When Mg2Si (Fm-3m, no. 225) (uniaxial strain ε = +2.4% along [001]) is calculated with PET-OMAD-S (machine-learned potential), the E(ε) − E(0) is 3.650 meV/atom and the uniaxial stress (tension positive) is 2.314 GPa. We ran MEAM (force field) on B19 TiPt (Pmma, no. 51) (uniaxial strain ε = +4.5% along [001]) and found that its E(ε) − E(0) is 21.39 meV/atom and its uniaxial stress (tension positive) is 9.774 GPa. When In2Ga2SSe3 (Pm, no. 6) (under biaxial strain of -3% in the (001) plane, other dimensions fixed) is calculated with rVV10, the E(ε) − E(0) is 15.31 meV/atom and the direction-averaged in-plane stress σip (positive for tension) is -3.215 GPa. When zinc blende GaSb (F-43m, no. 216) (under biaxial strain of +2.4% in the (111) plane, other dimensions fixed) is calculated with optB86b-vdW, the E(ε) − E(0) is 11.29 meV/atom and the direction-averaged in-plane stress σip (positive for tension) is 2.551 GPa.